First-principles data

substitutional F on the O site in amorphous In-Ga-O (In:Ga = 1:5), Ga–O bond distances of 1.84, 1.90 and 1.98 Å at this oxygen site before the defect is introduced
functional: DD-PBE0
remark: a learned potential made the glass; not checked against measurements; one site in one model; one of its charges may have a lower form
transition level below conduction band (+1/-1): -0.41 eV

amorphous Ga-Zn oxide (Ga:Zn = 1:1), O atom (neighbours Ga at 1.88 Å (which has 4 O), Ga at 1.91 Å (4 O), Zn at 1.91 Å (3 O); 2.35 Å from the defect) at an O vacancy (charge +2; the missing O was bonded to 1 Ga and 3 Zn; nearest metals Ga at 2.1 Å, Zn at 2.2 Å, Zn at 2.3 Å, Zn at 2.4 Å and Zn at 3.7 Å)
functional: r2SCAN with half a core hole
remark: such values missed their lab check; a learned potential made the glass
shift of the onset of the O K-edge absorption (relative to the same atom without the defect): -0.05 eV
shift of the centroid of the O K-edge absorption (relative to the same atom without the defect): 0.04 eV

reactant complex of the gas-phase protolysis ScCp3 + CH3OH → Sc(CH3O)Cp2 + CpH, S = 0
functional: r2SCAN-D4//ωB97X-D3(BJ)
remark: not checked against measurements
enthalpy at 298 K relative to the separated reactants: -63.2 kJ/mol

(010) β-Ga2O3 hydroxylated to 5.8 bridging and 5.8 terminal OH/nm², surface Ga atom (bonded to 5 O, and to C of the adsorbate; 1.6 Å below the adsorbate-free surface's top heavy atom) beside the adsorbed product of the step O-GaMe2* → O-Ga(CH2)* + CH4 (earlier: GaMe3 binds at O-H and loses Me as CH4), coverage 0.73 × 10¹⁴ cm⁻²
functional: HSE06 ΔSCF on r2SCAN+rVV10 geometries
remark: its lab check passed, but had no case like this; the product may have lower forms
core-level Ga 2p3/2 binding-energy shift (relative to the substrate's own line): -0.35 eV

oxygen interstitial near the heterointerface of an amorphous HfO2 film on amorphous InGa3Zn2O8, on the amorphous HfO2 side of interface 2 at 0.1 Å, 1 In + 2 O neighbours in the +2 state and 2 Ga + 1 In + 1 Zn in the -2 state
functional: r²SCAN
remark: one site in one model; a metastable level in HSE06; the glass itself may hold the carrier; the defect moves or rebonds away from this site; the same calculation in HSE06 missed its lab check
transition level above valence band of amorphous InGa3Zn2O8 (-1/-2): 0.85 eV

Al(C2H5)3 adsorbed on Al-terminated γ-TiAl(110) precovered with 6.6 C2H5 per nm², slab cell with a surface area of 1.37 nm²
functional: optB88-vdW//rev-vdW-DF2
remark: the same calculation in rev-vdW-DF2 missed its lab check on clean surfaces; the surface itself rearranges; an adsorbed state may be short-lived; may include a further rebuilding of the surface
adsorption energy (negative if bound): -0.90 eV

protolytic elimination of CH4 from Ta(CH3)Cl4 + HCl to form TaCl5 in the gas phase
functional: CCSD(T)//ωB97X-D3(BJ)
remark: the same calculation in ωB97M-V missed its lab check on transition metals' reaction enthalpies
reaction enthalpy at 298 K: -128.1 kJ/mol

non-crystalline SiOCN with 11 atom % H (represented by Si40O40N18C10H14), reaction Si-N + H2S → Si-SH + H-N of one molecule with one Si-N bond, for one 1.72 Å bond between the attacked Si (bound to 1 O, 3 N) and the leaving N (bound to 1 H, 2 Si, at 116° and 116° to the bond), selected for a low-energy transition state
functional: transition-state theory on r2SCAN+rVV10
remark: not checked against measurements; the glass is a bond-switching model; the attacked bond doesn't fully break; no tunnelling or back reaction
log10 of the prefactor in s⁻¹ (including the zero-point term, 25 °C): 10.4
log10 of the rate constant in s⁻¹ (once the molecule is beside the bond, 400 °C): 5.7
log10 of the rate per bond in s⁻¹ (in equilibrium with the gas at 1 bar, 400 °C): 2.7
log10 of the prefactor in s⁻¹ (including the zero-point term, 400 °C): 10.8
log10 of the rate constant in s⁻¹ (once the molecule is beside the bond, 900 °C): 8.0
log10 of the rate per bond in s⁻¹ (in equilibrium with the gas at 1 bar, 900 °C): 3.7

H-terminated Ge(110) (one H per surface Ge atom), etch step (*Ge)(*GeH)2GeF + HF(g) + H2O(g) → (*GeH)2GeF2 + *GeH + H2O(g) (HF breaking the Ge-Ge back bond, with H2O as the proton's relay), A_cell = 1.36 nm²
functional: transition-state theory on r2SCAN+rVV10
remark: this method missed its lab check on barriers; a higher saddle may lie on the way; a lower path may exist
log10 of the rate constant of crossing the barrier in s⁻¹ (from the adsorbed state, 25 °C): -19.1
log10 of the rate constant of crossing the barrier in s⁻¹ (from the adsorbed state, 250 °C): -6.2
log10 of the rate constant of crossing the barrier in s⁻¹ (from the adsorbed state, 600 °C): 0.6

Hf1 O4 Zr1 in Pc, no. 7, Ti_Hf-Al_Zr complex, polar orthorhombic phase, Hf and Zr in alternate (001) planes, charge -2, spin 1/2, about C1 symmetry, nucleus: O with 1 Ti at 2.02 Å and 2 Zr at 2.03 to 2.15 Å, 2.02 Å from the atom with the most spin
functional: DD-PBE0 on HSE06 geometries
isotropic ¹⁷O hyperfine coupling a: 3.44 MHz
axial ¹⁷O hyperfine coupling b (A∥ = a + 2b): -0.87 MHz
quadrupole coupling eQVzz/h of ¹⁷O: 1.60 MHz
net spin on the atom (in its Voronoi cell): 0.003 electrons

polar Pca2₁ orthorhombic Hf0.5Zr0.5O2, epitaxial constraint: polar phase (101), biaxial strain +2%, orientation of lowest energy for this phase, 1 SQS, Hf16Zr16O64
functional: r2SCAN+rVV10
volume per cation site: 34.26 Å³
mean in-plane stress (positive if tensile): 6.9 GPa

Ga-vacancy defect near the interface of a pseudomorphically strained Al0.5Ga0.5N epilayer on GaN(0001), 1.0 Å into the GaN from interface 1 (Ga-face (0001) GaN against Al0.5Ga0.5N), site bonded to 4 N
functional: HSE06
remark: one site in one model; the defect moves or rebonds away from this site; this method missed its lab check
isotropic N-14 hyperfine coupling of the atom with the most spin (charge state +2): 68.9 MHz

ferroelectric t-BaTiO3(001) (P4mm) between (001)-oriented platinum plates with no voltage across them, 17 cation planes thick, ending in BaO, fcc Pt strained to fit the film, abrupt single-domain model, with Sr in place of all the outermost cations at its top interface, at the top electrode
functional: PBEsol on r2SCAN+rVV10 geometries
remark: the same calculation in r2SCAN+rVV10 missed its lab check; includes any change in the interface's bonding
change in the electron barrier on polarization switching (pointing away from the electrode minus toward it): 0.32 eV

perovskite SrTiO3 with 3 Sr replaced by Nd and 3 Ti by Al in a supercell of 8 formula units, one quasirandom arrangement, vanishing stress tensor, sp. gr. P1, pseudocubic directions labeled so that a ≤ b ≤ c
functional: PBEsol
remark: the same calculation in PBEsol on the r2SCAN+rVV10 structure missed its lab check
optical permittivity along a: 5.48
optical permittivity along b: 5.57
optical permittivity along c: 5.44

hydroxylated monoclinic HfO2(001), with 7.6 bridging OH per nm², B atom (in B2H6; bonded to 4 H) of reacted B2H6 (rearranged), coverage 0.95 per nm²
functional: r2SCAN ΔSCF on r2SCAN+rVV10 geometries
remark: its lab check passed, but had no case like this; other products may be lower
core-level B 1s binding energy (from the vacuum level of the adsorbate-free surface, calibrated to one measured line): 193.60 eV

amorphous Al2O3 with 7.2 OH per nm², Si atom (bonded to 3 O and C) of intact adsorbed (3-aminopropyl)triethoxysilane, coverage 0.45 per nm²
functional: HSE06 ΔSCF on r2SCAN+rVV10 geometries
remark: not checked against measurements; one small patch, and a learned potential made the glass; the surface is metastable, as it has a lower form
core-level Si 2p3/2 binding-energy shift (relative to Si bonded to 3 O and C in gaseous APTES): 0.32 eV